First-principles data

crystal  space group  system  method  remark  result
tetragonal Y3Rh2Ag  P4/mmm, tetragonal  +1.5% biaxial strain in the (001) plane  PET-OMAD-S (machine-learned potential)  -  strain energy per atom 3.741 meV/atom; mean biaxial stress (tension positive) 1.948 GPa
rhombohedral CsNa2BiBr6  R3, rhombohedral  +1.2% biaxial strain in the (0001) plane  PBEsol  -  strain energy per atom 0.662 meV/atom; mean biaxial stress (tension positive) 0.250 GPa
Be2Zn3S4Se  I-4m2  +2.4% shear strain between [100] and [001]  r2SCAN  -  strain energy per atom 1.858 meV/atom; σ_shear 1.377 GPa
orthorhombic CdZnSeTe  Pmm2, orthorhombic  +1% biaxial strain in the (001) plane  r2SCAN  -  strain energy per atom 0.825 meV/atom; mean biaxial stress (tension positive) 0.507 GPa
hexagonal Mo2Ru3Ni  P-6m2, hexagonal  +6.75% shear strain between [11-20] and [1-100]  HSE06  doubtful  strain energy per atom 22.87 meV/atom; σ_shear 7.479 GPa
orthorhombic In2Al2NP3  Amm2, orthorhombic  -4.5% biaxial strain in the (001) plane, other dimensions held  GFN1-xTB (tight binding)  -  strain energy per atom 48.01 meV/atom; mean biaxial stress (tension positive) -8.807 GPa
cubic NbFe2In  Fm-3m, cubic  +2% biaxial strain in the (110) plane, other dimensions held  MACE-MPA-0 (machine-learned potential)  -  strain energy per atom 12.58 meV/atom; mean biaxial stress (tension positive) 6.349 GPa
tetragonal Pt5Au  P4/mmm, tetragonal  -2.4% biaxial strain in the (001) plane  PBEsol  doubtful  strain energy per atom 13.18 meV/atom